At the PBEsol ΔSCF on HSE06 geometries level, an O atom (bonded to 1 H at 0.97 Å, 1 Zr at 2.13 Å and 1 Hf at 2.18 Å; bonded to the added H; 1.1 Å into the orthorhombic Hf0.5Zr0.5O2 from the interface) at interstitial H (charge +1; 0.4 Å into the orthorhombic Hf0.5Zr0.5O2 from the interface) in a stack of orthorhombic Hf0.5Zr0.5O2(100)/amorphous SiO2 stack (remark: atoms' shifts narrowly missed their lab check; one small model of the interface; the alloy is an ordered stand-in) shows a core-level O 1s binding-energy shift (relative to the mean line inside the orthorhombic Hf0.5Zr0.5O2 without the defect) of 2.08 eV, an initial-state part of the O 1s shift (relative to the mean line inside the orthorhombic Hf0.5Zr0.5O2 without the defect) of 1.20 eV and an O 1s core-level shift due to final-state effects, taking as reference the mean line inside the defect-free orthorhombic Hf0.5Zr0.5O2 film of 0.88 eV.

According to TASK, an Ga3≡N• dangling bond near the HfO2/GaN(0001) interface (N-face GaN(000-1)/HfO2, interface no. 2, 1.3 Å on the GaN side) (remark: one site in one model; a metastable level in HSE06; the same calculation in HSE06 failed its lab check on Si and SiC) has a thermodynamic charge transition level ε(0/-1) referenced to the GaN valence band maximum of 0.97 eV.

At the PBEsol level, Li incorporated on the C sublattice in 4H-carborundum (space group P63mc, No. 186) (4H, C k site, -1 charge state, off-center Li, resembling a vacancy–interstitial pair) (remark: from a small supercell, whose images affect the defect strongly) shows a shortest Li–C distance among the neighbors of Li and of its initial site of 1.99 Å, a radial force constant for the shortest Li–C contact (counting C atoms neighbouring Li or its unrelaxed site) of 3.0 eV/Å², a d(Li–C) for the 2nd–3rd closest C neighboring Li or its starting site of 2.03 Å, a Li–C stretching force constant for the 2nd to 3rd nearest C atoms among the neighbors of Li and of its initial site of 2.2 eV/Å², a length of each of the 2 shortest Li–Si contacts, counting neighbors of Li and of its unrelaxed position of 2.17 Å and a spring constant for stretching between lithium and each of the 2 closest silicon atoms adjacent to it or to its initial position of 6.0 eV/Å².

According to transition-state theory on rev-vdW-DF2 on r2SCAN+rVV10 geometries, one CH4 molecule in amorphous organosilicate dielectric (SiCOH) averaging 0.67 methyl groups per silicon atom (simulated as Si27C18O45H54) (remark: not checked against measurements; the glass is a bond-switching model; uncertain by an order of magnitude or more; a real film may be far more permeable; in some cells the gas only turns or shifts at the saddle, or one of the path's saddles is unconfirmed, so the barrier may be too low, or a lower path may be missing, or the top is approximate, as no saddle converged, or what the saddle joins is unconfirmed, or the barrier is only a lower bound for its path) has a base-10 logarithm of the dilute-gas permeability P in mol/(m s Pa) at 25 °C, median across 5 cells of -19.4, a base-10 logarithm of the dilute-gas permeability P in mol/(m s Pa) at 200 °C, median across 5 cells of -17.4 and a base-10 logarithm of the dilute-gas permeability P in mol/(m s Pa) at 400 °C, median across 5 cells of -16.4.